First-principles data

Formula, Symmetry, System, Functional, Remark, Result
4H-SiC, P63mc, "vacancy of Si next to interstitial H, on the hexagonal site of Si, net spin 1 μB at charge 0 and 2 μB at charge -1", HSE06 + one-dimensional multiphonon theory, "may be a broken-symmetry spin state; the spin is unsure; other routes probably dominate; such values missed their lab check badly, and real capture can be far faster", "nonradiative hole capture coefficient at 300 K, direct multiphonon emission, for a centre initially in charge state -1 3e-13 cm³/s; E_a(σ_p) near 300 K, q = -1 before capture 0.02 eV"
the reaction Al(N(CH3)2)(C2H5)* → Al(C2H5)* + N(CH3)2* on Al-terminated D023-ZrAl3(110), -, -, optB88-vdW//rev-vdW-DF2, the same calculation in rev-vdW-DF2 missed its lab check, activation barrier relative to the adsorbed reactant 0.73 eV
TiSi, Pnma, "Ir diffusion via vacancies, on the Si site, paired with a V_Si, axes b < c < a", r2SCAN, not checked against measurements, "E_b(solute–vacancy), with E_b > 0 for attraction 0.46 eV"
pseudomorphic Si0.5Ge0.5/Si(001), -, Si atom (bonded to 2 Si at 2.34 to 2.35 Å and 2 Ge at 2.38 to 2.44 Å; 3.9 Å from the defect's centre; 4.9 Å into the Si0.5Ge0.5 from the interface) at a Si vacancy (charge -2; 7.7 Å into the Si0.5Ge0.5 from the interface) in a stack, HSE06 ΔSCF, atoms' shifts narrowly missed their lab check; one small model of the interface; not converged with the cell's size; the frozen core made Si's shifts 12% too large in test molecules, Si 2p core-level shift relative to the mean binding energy inside defect-free Si0.5Ge0.5 -0.74 eV
Ruddlesden-Popper Sr5Ti4O13, -, "(001) film clamped to the lattice of LaNiO3, space group Ccce, the ideal Ruddlesden-Popper cell's axes a ≤ b, single domain at 0 K and fixed strain", r2SCAN+rVV10 with PBEsol's Born charges and ε∞, this method missed its lab check, secant permittivity along the film normal between ±1 MV/cm 75.9; P_ind normal to the film (E = 1 MV/cm) 6.64 μC cm⁻²; stored energy density at an out-of-plane field of 1 MV/cm 3.26 J/cm³
interstitial H in amorphous In-Sc oxide (In:Sc = 5:1), -, -, r2SCAN, a learned potential made the glass; not checked against measurements; only 4 of 12 sites gave a value; in r2SCAN it would probably ionise first at most sites, "site-to-site standard deviation of the minimum single-hop barrier from metal-bound H to a hydroxyl, q = -1 0.27 eV"
amorphous 3:1:1 indium-gallium-zinc oxide, -, "O atom (bonded to 3 In; 2.84 Å from the defect) at an O vacancy with one H 2.9 Å away (charge -1; as H on metal; the missing O was bonded to 2 In, 1 Ga and 1 Zn; the metals nearest to the vacant site are In at 1.4 Å, Ga at 1.7 Å, In at 2.5 Å, Zn at 2.5 Å and In at 3.6 Å)", HSE06 on r2SCAN geometries, "such values missed their lab check; a learned potential made the glass; metals trap two of the electrons, and in HSE06 such forms are almost never as stable as charge +1", ¹⁷O NMR quadrupolar coupling parameter C_Q 5.64 MHz
near-interface V_Ge in a SiO2/Si0.5Ge0.5(001) stack (Si0.5Ge0.5 strained to the Si lattice), -, "in the Si0.5Ge0.5, 9.1 Å away from interface 2, site bonded to 2 germanium and 2 silicon atoms", HSE06, one site in one model, "net spin polarization N↑ − N↓ in charge state -3 1 μB; shortest interatomic distance across the vacant site, Si-Ge, for charge state q = -3 3.01 angstrom; max. Hirshfeld spin per atom (Si, q = -3) 0.23 μB"
one S atom on free-standing graphene with a trivacancy, -, -, rev-vdW-DF2 on r2SCAN+rVV10 geometries, barely checked against measurements, "binding energy at the most stable site (relative to the free atom, positive if bound) 6.03 eV; energy relative to an adatom on the pristine sheet, at its deepest site -5.19 eV"
wurtzite GaN, -, "substitutional As impurity at the N site neighboring a substitutional Be impurity at the Ga site, charge 0, Cs symmetry, atom: the defect's Be, with 3 N and 1 As as neighbours", r2SCAN, -, "maximum eigenvalue of the atom's 3×3 on-site Hessian block (all other atoms frozen) 12.0 eV/Å²; on-site force constant along the intermediate principal axis (all other atoms fixed) 11.6 eV/Å²; on-site IFC (softest axis, other atoms fixed) 10.8 eV/Å²"
Ti2CN, I41/amd, "Be interstitial, atomically ordered alloy", r2SCAN, -, q_Bader(Be) 1.61 e; μ(Be) 0 μB; relaxation volume ΔV_rel 8.8 Å³; d_min(Be-N) 1.70 angstrom; d_min(Be-C) 1.83 angstrom; d_min(Be-Ti) 2.10 angstrom
clean Co(0001), -, "ordered monolayer of the alkyne C20H38 (R-C≡CH → RCC* + ½ H2, R = octadecyl), Γ = 4.76 molecules nm⁻², 1/cell", rev-vdW-DF2, this kind of calculation missed its lab check; such tilts were far too large, chain tilt θ_t away from the perpendicular to the surface 33 °
clean monoclinic HfO2(-111) surface, -, "Ti atom (in Cl3Ti; bonded to 3 Cl, and to 2 O of the surface) of the adsorbed product of the step TiCl3* → TiCl2* + Cl* (earlier: TiCl4 dissociates at its bond to Cl), areal coverage of 0.76 per square nanometer", HSE06 ΔSCF on r2SCAN+rVV10 geometries, "not checked against measurements; the product may have lower forms; less sure, as electrons probably drifted into a level that the hole pulls down; less sure for a transition metal in a compound", Ti 2p3/2 binding energy shift relative to Ti bonded to 4 Cl in gas-phase TiCl4 -1.69 eV
prereaction complex for gas-phase formation of W(PH2)Br4 and HBr from WBr5 and PH3 by protonolysis, -, spin-1/2 state, r2SCAN-D4//ωB97X-D3(BJ), not checked against measurements; strong spin-orbit coupling is left out, enthalpy relative to the separated reactants at 298 K -68.7 kJ mol⁻¹
the reaction HCOOH* → HCO* + OH* on Rh(111) precovered with 1.9 (EtCp) per nm², -, 1.57 nm² cell, RPBE//rev-vdW-DF2, the clean surface's cell may differ in width, "transition-state destabilisation relative to the clean surface, both energies referenced to the gas (positive = less stable) -0.15 eV"
Mo diffusion along the Σ3(111)[1-10] symmetric tilt GB in bcc W, -, -, PBEsol, the same calculation in r2SCAN missed its lab check, migration energy of the Mo–vacancy pair on W sites along [1-10] 0.77 eV; migration energy of the Mo–vacancy pair on W sites along [11-2] 0.77 eV; barrier to molybdenum migration by an interstitial or interstitialcy mechanism along [1-10] 1.62 eV; barrier to molybdenum migration by an interstitial or interstitialcy mechanism along [11-2] 1.62 eV
"initially bare Mo(211), after adsorbing 12.4 S per nm²", -, "reaction S(g) → S(surface), 0.97 nm² cell", r2SCAN+rVV10, "this method missed its lab check; a rebuilt layer, which a real surface needn't reach; r2SCAN+rVV10's magnetism here may be an artefact", mean reaction energy between zero coverage and this coverage -5.37 eV
the transition state of the gas-phase protolysis AlCl2F + HCl → AlCl3 + HF, -, singlet path, ωB97X-D3(BJ), -, length of the Al-F bond being cleaved 1.79 angstrom; Al-F Mayer bond order (breaking bond) 0.72; length of the H-Cl bond being cleaved 1.51 angstrom; H-Cl Mayer bond order (breaking bond) 0.55; incipient Al–Cl bond distance 2.29 angstrom; MBO of the forming Al–Cl bond 0.70
"N transport along the coincidence interface of Ir(111) with SiO2(0001) (α-quartz, O-terminated)", -, "domain-matched at 13:4 surface unit cells, 13.9° twist, SiO2 carrying strains of -0.4% and -0.4%", r2SCAN, this method missed its lab check; an idealized interface; some host atoms leave their sites in the lowest form, "Q along [-101] (formation + migration) 1.74 eV; Q along [1-21] (formation + migration) 1.74 eV; activation energy in the easiest direction minus the bulk value -0.52 eV; activation enthalpy of s·δ·D_gb relative to volume diffusion, lowest-energy direction -2.65 eV"
hydrogenated amorphous silicon carbonitride (SiCN:H) with 21% H (modelled as Si46N32C26H28), -, "reaction Si-C + HCl → Si-Cl + H-C of one molecule with one Si-C bond, at one 1.94 Å bond picked for a low transition state, with the attacked Si bonded to 2 N and 2 C, and the leaving C to 4 Si at angles of 85°, 91° and 134° to the bond, in the product", r2SCAN+rVV10, the glass is a bond-switching model, Bader charge on the attacked Si atom 2.87 e; leaving C Bader charge -2.15 e; net Bader charge on the reacting molecule's Cl -0.73 e; QTAIM charge of the transferred H atom 0.00 e
reaction HfCp(NH)Cl* → Hf(NH)Cl* + (Cp)* on Hf/N-terminated HfN(100), -, -, harmonic transition-state theory on rev-vdW-DF2, "this method missed its lab check on barriers; the barrier may be too low, as DFT didn't follow the whole path; a much lower path may exist; DFT didn't follow the whole path", "log10 of the forward rate constant in s⁻¹ at 200 °C -2.0; log10 of the forward rate constant in s⁻¹ at 300 °C 0.7; log10 of the forward rate constant in s⁻¹ at 400 °C 2.5; 300 °C reverse rate constant per site at unit coverages, log10(k/s⁻¹) 3.6"
ferroelectric TaLiO3, R3c, "substitutional Nb impurity at the Ta site, chemical potentials referenced to the elemental phases", r2SCAN with HSE06 band edges, not checked against measurements, defect formation energy with E_F halfway between the VBM and CBM 0.77 eV; defect charge state q (E_F at midgap) 0.00 e
amorphous InGaZnO4 with 6.9 OH groups/nm², -, "N atom (in C6H16HfN2; bonded to 2 C and Hf) of the adsorbed product of the step O-H* + O-Hf(NEtMe)3* → (O)2Hf(NEtMe)2* + HNEtMe (earlier: Hf(NEtMe)4 binds at O-H and loses NEtMe as HNEtMe), areal coverage of 0.86 per square nanometer", r2SCAN on r2SCAN+rVV10 geometries, "one small patch, and a learned potential made the glass; the surface is metastable, as it has a lower form; the product may have lower forms", "ground-state Bader charge of N -1.30 e; N Bader charge (core-hole state, incl. hole charge) -1.21 e; extra electrons in the adsorbate's Bader volumes with the core hole relative to the ground state (overestimate of charge transfer) 0.24"
α-quartz SiO2, -, "substitutional Hf impurity at the Si site neighboring a substitutional N impurity at the O site, charge +2, spin 1/2, about C1 symmetry, nucleus: N with 1 O at 1.32 Å, 1 Si at 1.80 Å and 1 Hf at 2.15 Å, part of the defect and with the most spin", r2SCAN on HSE06 geometries, -, ¹⁴N nuclear quadrupole coupling constant -5.56 MHz; net unpaired spin inside the atomic Voronoi polyhedron 0.602 electrons